{"formula": "W(110) surface covered by half a monolayer of oxygen on triply coordinated sites in a (2×1) pattern", "case": "tricarbonyl(trimethylenemethane)ruthenium adsorbed, surface cell area 1.13 nm²", "xc": "r2SCAN+rVV10", "remark": "a bond of the adsorbed molecule is much longer than in the gas; a lower, reacted state exists", "shortest adsorbate–surface C–W distance (C of the adsorbate, W of the surface) [angstrom]": 2.18, "shortest adsorbate–surface O–W distance (O of the adsorbate, W of the surface) [angstrom]": 2.10, "shortest adsorbate–surface Ru–W distance (Ru of the adsorbate, W of the surface) [angstrom]": 3.07, "maximum fractional increase in the molecule's C-O bond length upon adsorption [%]": 21, "net charge of the adsorbed molecule by Bader charge analysis [e]": -1.36}
{"formula": "pristine TiN(100)", "case": "reaction SiMe2(C2H4CF3)(NMe2) → C7H15F3NSi* + H* (by C-H scission, with the H going to the surface's N; SiMe2(C2H4CF3)(NMe2) = (dimethylamino)dimethyl(3,3,3-trifluoropropyl)silane), lateral cell area 1.16 nm², under 10 Pa of gas", "xc": "transition-state theory on optB88-vdW//r2SCAN+rVV10", "remark": "r2SCAN+rVV10 missed its lab check on sticking probabilities; crowded by its periodic images; the product can fall back, so it assumes a further step that takes 1 s; with estimated vibrations", "log10 of the net turnover frequency in s⁻¹ at 150 °C, neglecting competing reactions": -11.4, "log10 of the net turnover frequency in s⁻¹ at 250 °C, neglecting competing reactions": -12.5, "log10 of the net turnover frequency in s⁻¹ at 350 °C, neglecting competing reactions": -13.3, "log10 of the net turnover frequency in s⁻¹ at 450 °C, neglecting competing reactions": -13.8}
{"formula": "a-HfO2 with an OH site density of 6.7 sites/nm²", "case": "reaction O-H* + Hf(MeCp)2Me2 → O-Hf(MeCp)2Me* + CH4 (Hf(MeCp)2Me2 = dimethylbis(methylcyclopentadienyl)hafnium) at a full inhibitor layer of acetylacetone (enol) (bound by Hacac + OH* → C5H7O2* + H2O; 3.3 per nm²), lateral cell area 1.19 nm², under 10 Pa of gas", "xc": "transition-state theory on optB88-vdW//r2SCAN+rVV10", "remark": "not checked against measurements; from a constrained structure, not a true saddle; one patch of a glass that a learned potential made; with estimated vibrations", "decadic logarithm of the rate coefficient in s⁻¹ for reaction out of the adsorbed state at 250 °C": -23.5}
{"formula": "α-cristobalite SiO2(101) slab terminated by single silanols at a coverage of 4.9 nm⁻²", "case": "reaction O-H* + MoCl5 → O-MoCl4* + HCl at a full inhibitor layer of (dimethylamino)trimethylsilane (bound by SiMe3(NMe2) + H* → SiC3H9* + C2H7N; 2.5 per nm²), less one molecule per cell,, lateral cell area 1.63 nm², under 10 Pa of gas", "xc": "transition-state theory on r2SCAN+rVV10", "remark": "not checked against measurements; an unconfirmed saddle; with estimated vibrations", "log10 of the net turnover frequency in s⁻¹ at 250 °C, neglecting competing reactions": 0.7, "log10 of the net turnover frequency in s⁻¹ at 400 °C, neglecting competing reactions": 0.1, "log10 of the net turnover frequency in s⁻¹ at 550 °C, neglecting competing reactions": -0.2}
{"formula": "Ru(0001)-(2×2)-O (0.25 ML, hcp sites)", "case": "reaction MoO2Cl2 → MoO2Cl* + Cl* at a full inhibitor layer of (dimethylamino)trimethylsilane (bound by SiMe3(NMe2) → SiC3H9* + C2H6N*; 1.1 per nm²), less one molecule per cell,, lateral cell area 1.76 nm², under 10 Pa of gas", "xc": "transition-state theory on rev-vdW-DF2//r2SCAN+rVV10", "remark": "not checked against measurements; an upper limit; with estimated vibrations", "log10 of the reactive sticking coefficient at 400 °C": 0.0}